DFT results

- missing O atom near the interface of amorphous HfO$_{2}$ with amorphous In$_{3}$GaZn$_{2}$O$_{8}$, 1.2 Å into the amorphous In3GaZn2O8 from interface 1, total charge +1, reaction: H in the O vacancy → the vacancy + H on a nearby anion: HSE06 + transition-state theory with a kT/h prefactor (remark: one path at one site in one model; not checked against measurements) common logarithm of the forward rate coefficient in s⁻¹, with zero-point correction, at 125 °C 2.4, common logarithm of the forward rate coefficient in s⁻¹, with zero-point correction, at 400 °C 6.9
- gas-phase ion-pair formation e⁻ + EtCOMe → CH3C(O)CH2⁺ (rearranged) + CH3⁻ + e⁻, parent molecule: 2-butanone: CCSD(T)//ωB97X-D3(BJ) (remark: not checked against measurements) thermochemical threshold E$_{th}$(0 K) 10.26 eV
- the second transition state in the aqueous cleavage of the Si-N bond of Si(OH)3-NHSiH3 (a cluster model of silicon nitride) by water (helped by NH4⁺), 3 further explicit waters, etchant at 1 mol/L, associative path; at this point: 2 H transfers: ωB97M-V/SMD//B3LYP-D4 bond order (Wiberg) of the Si–N linkage to the departing fragment 0.43, intrinsic atomic orbital (IAO) charge on the Si center 1.86 e, leaving-nitrogen IAO charge -0.93 e
- Ag atom dissolved interstitially in amorphous Na$_{2}$Si$_{2}$O$_{5}$, q = 0, average of the lowest-energy sites of the cells: r2SCAN meta-GGA (remark: a learned potential made the glass) Bader charge on the Ag atom 0.01 e, M$_{tot}$ 1 Bohr magnetons
- InGaZnO$_{4}$ in P2/m, No. 10, V$_{\mathrm{O}}$–Hf$_{\mathrm{In}}$ center, ordered cations, In-site coordination 6 O (2.19 Å mean) and O-site coordination 3 In + 1 Zn (2.12 Å mean), magnetic moment 1 μB at charge +2 and 0 μB at charge +1, metastable structure in charge state +2: HSE06 hybrid DFT (remark: one charge is never the lowest (negative U); the pair isn't bound at some charges; one vibration describes it poorly; such values missed their lab check) mean number of phonons emitted (Huang–Rhys factor) on relaxing in charge state +2 from the charge +1 geometry 59, effective phonon energy ħΩ in charge state +2, along the +2/+1 configuration coordinate 18 meV, mean number of phonons emitted (Huang–Rhys factor) on relaxing in charge state +1 from the charge +2 geometry 43, effective phonon energy ħΩ in charge state +1, along the +2/+1 configuration coordinate 19 meV, FWHM at 0 K of the luminescence from hole capture by a centre of charge +1 0.43 eV
- clean Ru(0001), B atom (in B2H5; bonded to 3 H and B, and to 3 Ru of the surface) of reacted B2H6 (split into B2H5 (on Ru) and H (on Ru)), adsorption density 0.99 nm⁻²: r²SCAN on r²SCAN+rVV10 geometries (remark: other products may be lower) net Bader charge of the boron atom in the ground state 1.09 e, final-state Bader charge of B, including the core-hole charge -0.46 e, number of electrons gained by the adsorbate on core-hole formation from Bader analysis, which overestimates the charge transfer 1.00
- gas-phase dissociative ionization e⁻ + ZrCp(OH) → Zr(OH)⁺ + Cp + 2 e⁻: r²SCAN-D4//ωB97X-D3(BJ) (remark: not checked against measurements) thermochemical threshold E$_{th}$(0 K) 10.63 eV
- clean Ir(111), surface Ir atom (bonded to 9 Ir, and to O of the adsorbate; 0.1 Å above the adsorbate-free surface's top heavy atom) beside the adsorbed product of the step MoO2Cl* → MoO2* + Cl* (earlier: MoO2Cl2 dissociates at its bond to Cl), adsorption density 0.98 nm⁻²: r²SCAN ΔSCF on r²SCAN+rVV10 geometries (remark: its lab check passed, but had no case like this; the product may have lower forms) Ir 4f7/2 core-level binding energy relative to E$_{F}$ (calibrated against one experimental peak) 60.72 eV, binding energy offset of the iridium 4f7/2 photoemission peak from the substrate's own peak -0.09 eV, ΔBE_initial(Ir 4f7/2) vs. substrate peak -0.11 eV, final-state term of ΔE$_{B}$(Ir 4f7/2) relative to the substrate peak 0.02 eV
- the reaction SiFN(CH3)2* → N(CH3)2* + SiF* on Co/Si-terminated CoSi(100): harmonic transition-state theory on r²SCAN+rVV10//rev-vdW-DF2 (remark: the same calculation in rev-vdW-DF2 missed its lab check on barriers; the slab's lower magnetic state isn't used) log10 of the rate constant of the forward reaction in s⁻¹ at 200 °C 1.7, log10 of the rate constant of the forward reaction in s⁻¹ at 300 °C 3.8, log10 of the rate constant of the forward reaction in s⁻¹ at 400 °C 5.2, log10(k$_{rev}$/s⁻¹) at 300 °C, per site at unit coverages 6.7
- the second transition state in the aqueous cleavage of the W-O bond of WO2(OH)-OWO2OH (a cluster model of WO3) by acetic acid, 3 further explicit waters, etchant at 1 mol/L, a path on which the metal first binds the new group; at this point: H transfer: ωB97M-V/SMD//B3LYP-D4 bond order (Wiberg) of the W–O linkage to the departing fragment 0.35, intrinsic atomic orbital (IAO) charge on the W center 2.05 e, leaving-oxygen IAO charge -0.88 e
- gas-phase conversion of RhCl(CO)$_{2}$ to Rh(SiH$_{3}$)(CO)$_{2}$ via silylation by SiH$_{4}$ with release of HCl: CCSD(T)//ωB97X-D3(BJ) (remark: not checked against measurements; the saddle lies below the separated products; its basis overbinds saddles with such heavy atoms, so the barrier is probably too low) 298 K activation enthalpy for the singlet channel measured from the separated-reactant asymptote 4.9 kJ mol⁻¹
- amorphous mixed oxide of indium, gallium and zinc in the atomic proportions 1:2:1, O atom (bonded to 1 In, 1 Ga and 1 Zn; 3.32 Å from the defect) at interstitial H (charge -1; as H on metal; nearest metals In at 1.8 Å, In at 2.6 Å, In at 3.2 Å, In at 3.4 Å and Ga at 3.4 Å): r2SCAN meta-GGA (remark: not checked against measurements; a learned potential made the glass; usually not the lowest form at this charge; without the cell's charged background, about 0.2 eV higher per unit of positive charge; with the core hole its sign may differ) initial-state O 1s core-level shift (CLS) from the mean O binding energy in the defect-free film -0.02 eV, O 1s binding energy shift in the initial-state approximation, relative to the same atom without the defect -0.01 eV
- bare NiO(100), etch step *OH + *OH → *O + H2O(g) (H2O forming from OH and a neighbouring OH; once the site has reacted with 2 HCl), 1.38 nm² cell: transition-state theory on r²SCAN+rVV10 (remark: not checked against measurements; no Hubbard U; the initial surface may have a lower form) log10 of the barrier-crossing rate constant in s⁻¹ at 25 °C -14.6, log10 of the barrier-crossing rate constant in s⁻¹ at 250 °C -2.7, log10 of the barrier-crossing rate constant in s⁻¹ at 600 °C 3.7
- gaseous InF(OH)2, name: fluorodihydroxoindium: ωB97X-D3(BJ) ZPE correction 0.767 eV, lowest vibrational frequency in the harmonic approximation 116 cm⁻¹, highest harmonic vibrational frequency 3883 cm⁻¹
- Cl substituting for Ru at the Σ7 (321)[$\bar{1}$11] symmetric tilt grain boundary in CsCl-type RuAl, on a Ru site at a distance of 0.8 Å from the grain boundary plane, 1 solute atom per 1.00 nm² of boundary: r2SCAN meta-GGA (remark: not checked against measurements) energy of the segregated solute minus that of the solute on a substitutional site in bulk RuAl -1.37 eV
- *RhCl3 + *H → *RhCl2 + *HCl on Rh(111): RPBE//rev-vdW-DF2 (remark: this method puts whole depositions too far uphill) reaction energy E$_{rxn}$, non-interacting separate adsorbates 1.02 eV
- V_O with added H near the a-HfO$_{2}$/a-InGaZn$_{4}$O$_{7}$ interface, at a depth of 0.6 Å in amorphous InGaZn$_{4}$O$_{7}$ from interface 1: HISS (remark: one site in one model; not checked against measurements) dissociation energy for release of a free H atom, defect charge q = +1 in both initial and final states 3.49 eV
- iPrOH adsorbed on bare Cu2O(111), molecular adsorbate, areal density 0.81 nm⁻²: HSE06-D3//r²SCAN+rVV10 E$_{ads}$ (negative for stable adsorption) -1.51 eV
- SiOCH model surface of methylated a-SiO$_{2}$ (2.8 Si-CH$_{3}$/nm², 1.4 OH/nm²), reaction O-H* + Ru(acac)2(CO)2 → O-Ru(acac)(CO)2* + Hacac (Ru(acac)2(CO)2 = bis(acetylacetonato)dicarbonylruthenium) at a full inhibitor layer of bis(dimethylamino)dimethylsilane (bound by SiMe2(NMe2)2 + H* → SiC4H12N* + C2H7N; 0.7 per nm²), supercell area 1.45 nm², p$_{gas}$ = 10 Pa: transition-state theory on optB88-vdW//r²SCAN+rVV10 (remark: not checked against measurements; from a constrained structure, not a true saddle; one patch of a glass that a learned potential made; the slab may have a lower form; with estimated vibrations) lg(r$_{net}$ / s⁻¹) per site, competing pathways excluded, T = 150 °C -13.1, lg(r$_{net}$ / s⁻¹) per site, competing pathways excluded, T = 250 °C -10.1, lg(r$_{net}$ / s⁻¹) per site, competing pathways excluded, T = 350 °C -8.1
- Pt$_{3}$Ge in I4/mcm, No. 140, structure optimized with r2SCAN: HSE06 + Boltzmann transport with a constant relaxation time (remark: the same calculation in r2SCAN missed its lab check on Hall coefficients for a constant mean free path; the lattice has imaginary phonons at 295 K in one or more functionals) ordinary Hall coefficient for B ∥ a and ω$_{cτ}$ ≪ 1 at 295 K (R$_{H}$ < 0 for electrons) 10.3 ×10⁻¹⁰ m³/C, ordinary Hall coefficient R$_{0}$ in the low-field limit (T = 295 K, H ∥ c, negative for electrons) -48.8 ×10⁻¹⁰ m³/C, 295 K ordinary Hall coeff. (low field, avg. over directions, − for electrons, + for holes) -9.37 ×10⁻¹⁰ m³/C
- the aqueous cleavage of the Si-N bond of Si(OH)2F-NHSiH3 (a cluster model of silicon nitride) by acid hydrolysis with H3O⁺, 3 further explicit waters, etchant at 1 mol/L, associative path: PBE0-D3(BJ)/SMD//B3LYP-D4 (remark: this method missed its lab check; the change with temperature is unreliable; ωB97M-V's Si-N barriers are far below those from measured etch rates) common logarithm of the transition-state theory (TST) rate per bond per second in 1 molar etchant at 80 °C 3.7, common logarithm of the transition-state theory (TST) rate per bond per second in 1 molar etchant at 160 °C 3.5
- gaseous MgCp(NCO), name: (cyclopentadienyl)(isocyanato)magnesium: ωB97M-V//ωB97X-D3(BJ) cation energy change on optimisation from the neutral molecule's geometry -0.37 eV
- amorphous HfO2 with 6.7 OH per nm², tris(dimethylamino)(methyl)silane adsorbed, 1.19 nm² cell: r²SCAN+rVV10 (remark: not checked against measurements; one patch of a glass that a learned potential made) E$_{ads}$ of the molecule (negative = bound) -1.25 eV
- organosilicate glass (SiCOH) with two methyl groups to three Si (modelled as Si27C18O45H54), one Ne atom, at one cell's lowest site, centred 2.35 Å from the nearest atom of the undisturbed glass, closest contact Ne to H 2.49 Å, at rest: r²SCAN+rVV10 (remark: the glass is a bond-switching model) ω$_{harm}$ of the guest (highest mode, fixed host) 100 cm⁻¹, 2nd highest harmonic frequency of the guest (host atoms fixed) 70 cm⁻¹, 3rd highest harmonic frequency of the guest (host atoms fixed) 60 cm⁻¹
- (Be, Ta) co-doped TiO$_{2}$ in the α-PbO$_{2}$ structure (1 Be and 2 Ta on Ti sites per 8 f.u.), most stable arrangement identified, P1 cell fully relaxed at 0 GPa: r²SCAN+rVV10 (remark: not checked against measurements; the α-PbO2-type cell is partly reconstructed; the α-PbO2-type cell's phonons weren't tested) smallest lattice constant 4.581 angstrom, intermediate lattice parameter 4.888 angstrom, largest lattice constant 5.593 angstrom, formula unit volume V$_{fu}$ 31.30 Å3, largest displacement magnitude u$_{max}$ from ideal positions 1.30 angstrom
- amorphous Si$_{3}$N$_{4}$ with 4.3 NH$_{2}$ and 4.3 NH per 100 Å² of surface, reaction [C7H5O2]* + Ru(tmm)(CO)3 → [C7H5O2]Ru(tmm)(CO)2* + CO (Ru(tmm)(CO)3 = tricarbonyl(trimethylenemethane)ruthenium) at a full inhibitor layer of benzoic acid (bound by PhCOOH + NH2* → C7H5O2* + NH3; 4.3 per nm²), less one molecule per cell,, 1.16 nm² surface unit cell: rev-vdW-DF2//r²SCAN+rVV10 (remark: not checked against measurements; its edge-sharing tetrahedra may be unusually reactive; one patch of a glass that a learned potential made; the slab has a lower form) transition-state energy relative to the separated reactants 1.48 eV, activation barrier from the adsorbed state 1.96 eV, reaction energy with the products still adsorbed, referenced to the separated reactants 1.34 eV, net reaction energy with reactants and products at infinite separation 1.36 eV
- surface reaction O$_{2}$_ads → 2 O_ads at the Co/Si-terminated (110) surface of CoSi$_{2}$: rev-vdW-DF2 (remark: not checked against measurements) reaction energy E$_{rxn}$, non-interacting separate adsorbates -4.40 eV
- an adatom of Bi on free-standing monolayer phosphorene: HSE06 hybrid DFT (remark: not checked against measurements) binding energy of the free neutral atom to the sheet (positive if bound) 0.32 eV
- BN in F$\bar{4}$3m, No. 216, Ta$_{\mathrm{B}}$, charge q = 0, 2S = 2, n$_{def}$ = 1×10²⁰ cm⁻³: r²SCAN + T-matrix and Boltzmann transport (remark: this method missed its lab check; leaves out scattering by the defect's spin or reorientation) loss of lattice thermal conductivity (LTC) at 300 K 68 %, thermal resistivity increment ΔW (300 K) 2.6 m K/kW
- perovskite cell of 4 SrTiO$_{3}$ units with co-substitution of 1 Sr by Na and 1 O by F, lowest-energy configuration found, relaxed to zero stress, space group Cm: r²SCAN+rVV10 (remark: not checked against measurements) maximum oxygen offset with respect to its site in the ideal structure 0.37 angstrom, maximum fluorine offset with respect to its site in the ideal structure 0.37 angstrom
- amorphous mixed oxide of indium, gallium and zinc in the atomic proportions 1:3:6, O atom (bonded to 2 Ga and 2 Zn; 3.24 Å from the defect) at interstitial H (charge -1; as a hydroxyl; nearest metals Zn at 2.5 Å, Zn at 2.5 Å, Zn at 2.6 Å, Zn at 2.8 Å and Zn at 3.0 Å): r2SCAN meta-GGA (remark: not checked against measurements; a learned potential made the glass; it may ionize in a larger cell; metals trap two of the electrons, and in HSE06 such forms are almost never as stable as charge +1; without the cell's charged background, about 0.2 eV higher per unit of positive charge; with the core hole its sign may differ) initial-state O 1s core-level shift (CLS) from the mean O binding energy in the defect-free film 0.43 eV, O 1s binding energy shift in the initial-state approximation, relative to the same atom without the defect -0.03 eV
- amorphous In-Zn oxide (In:Zn = 2:1), In atom (bonded to 5 O; 2.97 Å from the defect) at interstitial H (charge -1; as H on metal; nearest metals Zn at 1.6 Å, Zn at 1.7 Å, In at 3.0 Å, Zn at 3.3 Å and In at 3.4 Å): LAK on r²SCAN geometries (remark: such values missed their lab check, which had only other elements; a learned potential made the glass; usually not the lowest form at this charge) ¹¹⁵In NMR quadrupolar coupling parameter C_Q -232 MHz